Simulation summary

When Mg2SnGeO6 (R3) is calculated with rigid-ion Morse (force field) (remark: without LO-TO splitting), the highest-frequency Γ mode without LO–TO splitting is 805 cm^-1.

When Pd6GeBi (R-3m) is calculated with PBE, the near-Fermi-level density of states (DOS, window half-width ≈ 0.2 eV) is 0.599 states/eV per atom.

When La2Lu2N3F3 (Pm) (+2% biaxial strain in the (001) plane) is calculated with PBEsol (remark: doubtful), the directional harmonic mean hole mass ⟨1/m_h*⟩⁻¹ is 1.211 m_0.

When MgNi4S8 (R-3m) is calculated with r2SCAN (remark: doubtful: it includes the strain energy of another functional's geometry), the E_form is -0.51 eV atom⁻¹.

When LiNO3 (R-3c) is calculated with CHGNet 0.3.0+D3(BJ) (machine-learned potential), the mean atomic volume is 9.7 A^3/atom.

When Fe3CoMn2 (P3m1) is calculated with BLYP (remark: doubtful: it includes the strain energy of another functional's geometry), the E_form is 0.19 eV atom⁻¹.

When TaWMo2Se8 (Pmm2) is calculated with GFN1-xTB (tight binding), the mean atomic volume is 19.1 A^3/atom.

We ran r2SCAN on InP3O9 (Cc) (-1.5% biaxial strain in the (001) plane, other dimensions held) and found that its average nearest-neighbor distance ⟨d_NN⟩ is 1.552 Å, its shortest O–X distance (X in the first shell) is 1.475 Å and its longest O–neighbour distance in the first coordination sphere is 1.592 Å.

When CaF2 (Pnma) (-1% uniaxial strain along [010]) is calculated with r2SCAN, the directional harmonic mean hole mass ⟨1/m_h*⟩⁻¹ is 2.265 m_0, the elastic strain energy is 0.564 meV atom⁻¹ and the longitudinal stress in uniaxial tension (+) or compression (−) is -1.074 GPa.

We ran Stillinger-Weber (force field) on Hg2SeTe (R3m) and found that its mean atomic volume is 30.8 A^3/atom.

We ran MACE-MPA-0 (machine-learned potential) on Bi2InGaO6 (R3) and found that its bulk modulus B_0 is 130 GPa.

We ran PBE+D3(BJ) on Mo2Se3Te (P3m1) (+2.4% biaxial strain in the (0001) plane, other dimensions held) (remark: doubtful) and found that its average ε_∞ is 15.58 and its mean long-wavelength refractive index is 3.947.

We ran PBE on Ru3NiCuAl3 (Amm2) and found that its unit-cell parameter a is 3.015 Å, its b lattice parameter is 8.361 Å, its length of lattice vector c is 8.309 Å, its mass density is 8.028 g/cm^3, its average nearest-neighbor distance ⟨d_NN⟩ is 2.553 Å and its shortest Ru–X distance (X in the first shell) is 2.566 Å.

We ran SevenNet-l3i5 (machine-learned potential) on ZnSnSeTe (R3m) (remark: doubtful: it relaxed to a cell whose proportions differ from the given one's by over 8%) and found that its lowest Γ-point phonon frequency excluding acoustic modes (imaginary reported as negative) is 15.10 cm^-1.

When InGa2AlO6 (Cm) (+1.5% biaxial strain in the (001) plane, other dimensions held) is calculated with PBE, the elastic strain energy is 5.079 meV atom⁻¹ and the ⟨σ_∥⟩ (tension positive) is 4.924 GPa.

We ran r2SCAN on HfNbC2 (R-3m) and found that its mass density is 10.41 g/cm^3, its average nearest-neighbor distance ⟨d_NN⟩ is 2.266 Å, its unit-cell parameter a is 3.215 Å, its length of lattice vector c is 15.80 Å and its mean distance d_avg of the 6 nearest atoms from the Nb site is 2.256 Å.